r2SCAN meta-GGA predicts that ordered Mg0.25Zn0.75O in Cmmm (-2.4% axial strain in the [100] direction) has a longest center-to-vertex distance in the O coordination polyhedron of 2.190 Å and a mean transverse normal strain of 0.731 %.